Simulation summary

We ran DFT-r2SCAN on tantalum metal in Im-3m, no. 229 (sheared along [1-11] on (110), cell otherwise free to relax) (remark: the structure may change to another form before the highest stress) and found that its separation of the neighboring tantalum atoms pulled apart most when sheared to 12.2% strain is 3.486 angstrom, its separation of the neighboring tantalum atoms pulled apart most when sheared to 14% strain is 3.514 angstrom, its separation of the neighboring tantalum atoms pulled apart most when sheared to 17.5% strain is 3.577 angstrom, its separation of the neighboring tantalum atoms pulled apart most when sheared to 21% strain is 3.648 angstrom, its separation of the neighboring tantalum atoms pulled apart most when sheared to 22.8% strain is 3.686 angstrom and its separation of the neighboring tantalum atoms pulled apart most when sheared to 24.5% strain is 3.728 angstrom.